Calculated properties

the reaction CH3CH(CH3)OH* → CH3CH(CH3)O* + H* on Ir(111) precovered with 1.9 hfac per nm² (1.61 nm² cell, hfac: hexafluoroacetylacetonate) was studied in rev-vdW-DF2, where its length of the breaking O-H bond in the transition state equals 1.49 Å, its ν_imag of the transition state (magnitude, slab frozen) equals 881 1/cm, its net charge on the adsorbate at the saddle point (Bader partitioning) equals -0.10 e and its zero-point energy contribution to the forward activation barrier equals -0.23 eV.
Within rev-vdW-DF2, the reaction OH* → H* + O* on Ru/Si-terminated CsCl-type RuSi(110) precovered with 13.4 O per nm² (0.97 nm² surface supercell) (remark: the layer has a lower arrangement that the search missed; the barrier may be too high, as the path starts above the reactants' lowest state; the surface itself rearranges; counts from the reactant's rearranged layer; the top may be too high, as its layer is in a higher form than the reactant's; may include a further rebuilding of the surface) is found to have a length of the breaking O-H bond in the transition state of 1.54 Å, a ν_imag of the transition state (magnitude, slab frozen) of 502 1/cm, a net charge on the adsorbate at the saddle point (Bader partitioning) of -1.12 e and a zero-point energy contribution to the forward activation barrier of -0.16 eV.
the dissociation of adsorbed CH3OH into adsorbed CH3O and H on CO-precovered Ru(10-15) (8.9 CO per nm²) (1.35 nm² surface supercell) was studied in rev-vdW-DF2 (remark: the layer rearranges into a higher form than its reference, and a lower one may exist; the search may have missed a lower arrangement of the layer), where its length of the breaking O-H bond in the transition state equals 1.36 Å, its ν_imag of the transition state (magnitude, slab frozen) equals 1299 1/cm, its net charge on the adsorbate at the saddle point (Bader partitioning) equals -0.21 e and its zero-point energy contribution to the forward activation barrier equals -0.24 eV.
Within rev-vdW-DF2, the reaction HCOOH* → HCOO* + H* on Rh(211) precovered with 1.7 (Cp) per nm² (1.78 nm² cell) (remark: the search may have missed a lower arrangement of the layer) is found to have a length of the breaking O-H bond in the transition state of 1.46 Å, a ν_imag of the transition state (magnitude, slab frozen) of 529 1/cm, a net charge on the adsorbate at the saddle point (Bader partitioning) of -0.37 e and a zero-point energy contribution to the forward activation barrier of -0.19 eV.